initially bare amorphous HfO2 surface modified by 10.0 added HF per nm², recoil ejection of H from the surface, H knocked outward at 0° to the surface normal, starting 2.12 Å below the highest atom, 1 H-F bond to the substrate, 1.19 nm² supercell at 0 K
functional: RPBE on r2SCAN geometries
remark: not checked against measurements; a learned potential made the glass
E_removal (neutral H to infinite separation, unrelaxed): 5.44 eV

dangling-bond C adatom (over second-layer C, Si3 backbonds) near N-treated SiO2/4H-SiC on the polar faces, 0.5 Å into the amorphous SiO2 from interface 1, the Si face, (0001), of 4H-SiC against nitrided SiO2, total charge 0, reaction: C-H → bare C + H in a nearby bond
functional: r2SCAN + transition-state theory with a kT/h prefactor
remark: one path at one site in one model; more than one step, with one saddle converged; a lower spin state wasn't relaxed; the same calculation in HSE06 missed its lab check
log10 of the ZPE-corrected forward rate constant in s⁻¹ at 125 °C: -48.8
log10 of the ZPE-corrected forward rate constant in s⁻¹ at 400 °C: -23.4

alpha-cristobalite SiO2 (101) surface carrying 4.9 × 10¹⁴ single silanols/cm², band of the Si-O stretch of OH bonded to Si (2 modes per cell) at the reacting site before the step Hf-O-H* + SiCl4 → Hf-O-SiCl3* + HCl (earlier: HfCl4 binds at O-H and loses Cl as HCl, then H2O replaces the grafted group's Cl with OH, releasing HCl (three times)), cell area 1.6 nm²
functional: PBEsol
remark: not checked against measurements
integrated IR absorption intensity per cell, polarised along the surface normal: 67 km/mol

the reaction acac* → CH3C(O)CHC(CH2)O* + H* on Rh(100), acac: acetylacetonate
functional: r2SCAN+rVV10//rev-vdW-DF2
remark: not checked against measurements
ΔE of reaction with adsorbates at infinite separation: -0.61 eV